crystal  space group  system  method  remark  result
ordered Al4.5In1.5N  P-3m1, No. 164  -  HISS  -  calculated VBM–CBM gap 0.0 eV
SrPdP  P63/mmc, No. 194  -  GGA-PBEsol  -  stiffness matrix element C33 106.2 GPa; stiffness matrix element C44 33.49 GPa; Voigt-Reuss-Hill Poisson ratio ν_VRH 0.308; vL (polycrystal) 4.771 km/s; aggregate shear-wave velocity VS 2.515 km/s; elastic-constant Debye temperature TD 301.3 K
Hf2Mn3Fe  R-3m, No. 166  -  SevenNet-l3i5 (machine-learned potential)  -  stiffness matrix element C44 29.95 GPa; Voigt-Reuss-Hill Poisson ratio ν_VRH 0.402; vL (polycrystal) 4.202 km/s; aggregate shear-wave velocity VS 1.700 km/s; elastic-constant Debye temperature TD 235.9 K
2H-ScCuO2  P63/mmc, No. 194  under uniaxial strain of +0.75% in the [0001] direction  HLE17  doubtful  harmonic average of the effective mass of holes over crystal directions 6.663 m_0
CuAlTe2  Ama2, No. 40  -  WC  doubtful: it includes the strain energy of another functional's geometry  energy relative to the I-42d ordering 33.81 meV per atom
Hf4Pd4TlInSb2  I-4, No. 82  -  GGA-PBEsol  doubtful  electron effective mass m* 0.47 m_0
PuCo2  Fd-3m, No. 227  -  optB86b-vdW  doubtful: the run may have ended in a false, metastable or unconverged electronic or spin state  magnetic moment 0.0 μB/atom
NbO2  I41/amd, No. 141  -  LDA  -  near-Fermi-level density of states (DOS, window half-width ≈ 0.2 eV) 0.256 states/eV per atom
Sc4AsTeSe3  P-1, No. 2  ordering with P-1 symmetry, 44% of pairs unlike  HSE  -  near-Fermi-level density of states (DOS, window half-width ≈ 0.4 eV) 0.285 states/eV per atom
Y2CoPdC  P4/mmm, No. 123  biaxially strained by +2% in the (001) plane  LDA  -  calculated VBM–CBM gap 0.0 eV
HfZnMn  I4mm, No. 107  -  GGA-PBEsol  -  magnetic moment 0.0 μB/atom
body-centered tetragonal Sn  I4/mmm, No. 139  -  TPSS  -  near-Fermi-level density of states (DOS, window half-width ≈ 0.2 eV) 0.548 states/eV per atom; ⟨vF⟩ 15.08 10⁵ m/s
KLuS2  R-3m  -  GGA-PBEsol  -  elastic-constant Debye temperature TD 296.3 K
Sr2CaCl6  C2/m, No. 12  -  r²SCAN  -  heat of formation -2.7 eV per atom
antiperovskite Ti3InN  -  -2.4% strain along the [001] axis, no transverse cell relaxation  r²SCAN  -  E(ε) − E(0) 3.578 meV per atom; uniaxial normal stress (compression negative) -3.895 GPa
CoNi3GeSi3  R3, No. 146  -  LDA  -  near-Fermi-level density of states (DOS, window half-width ≈ 0.2 eV) 0.372 states/eV per atom